Simulation summary

Formula & Case & Functional & Remark & Result \\
\hline
SiOCH model surface of methylated a-SiO$_{2}$ (2.8 Si-CH$_{3}$/nm², 1.4 OH/nm²) & inhibitor layer of CF3COOH (bound by CF3COOH + OH* → C2O2F3* + H2O), 1.45 nm² cell & rev-vdW-DF2//r²SCAN+rVV10 & r2SCAN+rVV10 missed its lab check on layers' densities and losses; another form might fill its gaps; one patch of a glass that a learned potential made; the slab may have a lower form; this layer may not form & reaction energy per added molecule (from 0 to 0.7 per nm²) 0.03 eV; reaction energy per added molecule (from 0.7 to 1.4 per nm²) 0.91 eV \\
clean Pt(111) surface & inhibitor layer of ethanol (bound by EtOH → C2H5O* + ½ H2), 1.67 nm² cell & RPBE//r²SCAN+rVV10 & r2SCAN+rVV10 missed its lab check on layers' densities and losses & reaction energy per added molecule (from 0 to 0.6 per nm²) 0.30 eV; reaction energy per added molecule (from 0.6 to 1.2 per nm²) 0.25 eV; reaction energy per added molecule (from 1.2 to 1.8 per nm²) 0.22 eV; reaction energy per added molecule (from 1.8 to 2.4 per nm²) 0.60 eV; reaction energy per added molecule (from 2.4 to 3 per nm²) 0.41 eV; reaction energy per added molecule (from 3 to 3.6 per nm²) 0.64 eV \\
amorphous Al2O3 with 7.2 OH per nm² & inhibitor layer of acetic acid (bound by AcOH + OH* → C2H3O2* + H2O), 1.11 nm² cell & ωB97M-V//r²SCAN+rVV10 & r2SCAN+rVV10 missed its lab check on layers' densities and losses; one patch of a glass that a learned potential made; the full layer is unfavourable at 200 °C and 100 Pa; the slab has a lower form & reaction energy per added molecule (from 4.5 to 5.4 per nm²) 0.06 eV; reaction energy per added molecule (from 5.4 to 6.3 per nm²) 0.17 eV \\
bare Cu(111) surface & ordered monolayer of the alcohol C18H38O (R-OH → RO* + ½ H2, R = octadecyl) & rev-vdW-DF2 & not checked against measurements; a small difference, which magnifies errors & reaction energy per added molecule (on going from 3.64 to 4.55 per nm², negative if favourable) -1.7 eV; reaction energy per added molecule (on going from 4.55 to 5.21 per nm², negative if favourable) -0.6 eV \\
native copper oxide modeled as Cu$_{2}$O(100) with 5.6 bridging OH nm⁻² & inhibitor layer of butylphosphonic acid (bound by BuPO3H2 + OH* → PC4H10O3* + H2O), 1.43 nm² cell & rev-vdW-DF2//r²SCAN+rVV10 & r2SCAN+rVV10 missed its lab check on layers' densities and losses & reaction energy per added molecule (from 4.2 to 4.9 per nm²) 0.14 eV; reaction energy per added molecule (from 4.9 to 5.6 per nm²) -0.82 eV \\
clean TiN(100) surface & inhibitor layer of acetylacetone (enol) (bound by Hacac → C5H7O2* + ½ H2), 1.78 nm² cell & optB88-vdW//r²SCAN+rVV10 & r2SCAN+rVV10 missed its lab check on layers' densities and losses; its electronic state is in doubt & reaction energy per added molecule (from 3.4 to 3.9 per nm²) -0.14 eV \\
bare W(110) & inhibitor layer of acetone (bound by acetone → C3H5O* + ½ H2), 1.48 nm² cell & rev-vdW-DF2//r²SCAN+rVV10 & r2SCAN+rVV10 missed its lab check on layers' densities and losses & reaction energy per added molecule (from 0 to 0.7 per nm²) -1.84 eV; reaction energy per added molecule (from 0.7 to 1.3 per nm²) -1.85 eV; reaction energy per added molecule (from 1.3 to 2 per nm²) -1.95 eV; reaction energy per added molecule (from 2 to 2.7 per nm²) -2.10 eV; reaction energy per added molecule (from 2.7 to 4 per nm²) -1.03 eV; reaction energy per added molecule (from 4 to 4.7 per nm²) -0.72 eV \\
HfO$_{2}$(-111) (monoclinic, clean surface) & ordered monolayer of the carboxylic acid C9H18O2 (R-COOH → RCOO* + H*, R = octyl, H* on a surface anion) & optB88-vdW on rev-vdW-DF2 geometries & not checked against measurements; a small difference, which magnifies errors & reaction energy per added molecule (on going from 2.29 to 4.58 per nm², negative if favourable) -2.5 eV \\
bare Co(0001) & ordered monolayer of the amine C8H19N (R-NH2 → RNH2*, R = octyl) & r²SCAN+rVV10 on rev-vdW-DF2 geometries & not checked against measurements; a small difference, which magnifies errors & reaction energy per added molecule (on going from 3.81 to 4.76 per nm², negative if favourable) -0.9 eV; reaction energy per added molecule (on going from 4.76 to 5.44 per nm², negative if favourable) -0.9 eV \\
ZrO$_{2}$(-111) (monoclinic, clean surface) & ordered monolayer of the amine C8H19N (R-NH2 → RNH2*, R = octyl) & r²SCAN+rVV10 on rev-vdW-DF2 geometries & not checked against measurements; a small difference, which magnifies errors & reaction energy per added molecule (on going from 2.25 to 4.51 per nm², negative if favourable) -1.3 eV \\
amorphous InGaZnO$_{4}$ surface with an OH density of 6.9 nm⁻² & inhibitor layer of (dimethylamino)trimethylsilane (bound by SiMe3(NMe2) + H* → SiC3H9* + C2H7N), 1.16 nm² cell & ωB97M-V//r²SCAN+rVV10 & r2SCAN+rVV10 missed its lab check on layers' densities and losses; one patch of a glass that a learned potential made; the slab has a lower form & reaction energy per added molecule (from 0 to 0.9 per nm²) -1.09 eV; reaction energy per added molecule (from 0.9 to 1.7 per nm²) -1.03 eV; reaction energy per added molecule (from 1.7 to 2.6 per nm²) -1.02 eV; reaction energy per added molecule (from 2.6 to 3.4 per nm²) -0.71 eV; reaction energy per added molecule (from 3.4 to 4.3 per nm²) 0.47 eV \\
amorphous TiO$_{2}$ surface with an OH density of 4.1 nm⁻² & inhibitor layer of acetylacetone (enol) (bound by Hacac + OH* → C5H7O2* + H2O), 1.46 nm² cell & HSE06-D3(BJ)//r²SCAN+rVV10 & r2SCAN+rVV10 missed its lab check on layers' densities and losses; one patch of a glass that a learned potential made; sensitive to the site & reaction energy per added molecule (from 0 to 0.7 per nm²) -1.08 eV; reaction energy per added molecule (from 0.7 to 1.4 per nm²) -0.62 eV; reaction energy per added molecule (from 1.4 to 2 per nm²) -0.16 eV; reaction energy per added molecule (from 2 to 2.7 per nm²) 0.18 eV \\